Computed values

Compound	Space group	Case	Theory	Remark	Result
m-hafnium dioxide	-	Cr_Hf, charge -2, spin 2, about C1 symmetry, nucleus: O with 2 Hf at 1.97 to 2.08 Å and 1 Cr at 1.98 Å, 1.98 Å from the atom with the most spin	r2SCAN on HSE06 geometries	-	quadrupole coupling eQVzz/h of ¹⁷O 0.84 MHz; net spin on the atom (in its Voronoi cell) 0.043 electrons
indium gallium zinc oxide	P2/m, no. 10	Zn_Ga–H_i center, Ga and Zn ordered in rows, charge +1, spin 1/2, about C1 symmetry, nucleus: O with 1 Zn at 1.97 Å and 3 In at 2.17 to 2.19 Å, 2.88 Å from the atom with the most spin	r2SCAN on HSE06 geometries	-	quadrupole coupling eQVzz/h of ¹⁷O -1.19 MHz; net spin on the atom (in its Voronoi cell) 0.070 electrons
alpha-quartz silicon dioxide	-	Hf_Si–O_i center, charge -1, spin 1/2, about C1 symmetry, nucleus: O with 1 Si at 1.79 Å, 1 Hf at 2.04 Å and 1 O at 2.05 Å, part of the defect and with the most spin	r2SCAN on HSE06 geometries	-	quadrupole coupling eQVzz/h of ¹⁷O -8.05 MHz; net spin on the atom (in its Voronoi cell) 0.561 electrons
alpha-aluminium oxide	-	Si_Al, charge 0, spin 1/2, about C3 symmetry, nucleus: O with 1 Si at 1.73 Å and 3 Al at 1.88 to 2.10 Å, 1.73 Å from the atom with the most spin, mean of 3 alike	r2SCAN on HSE06 geometries	this charge is never the stable one; the sign means little, as η is near 1	quadrupole coupling eQVzz/h of ¹⁷O -2.97 MHz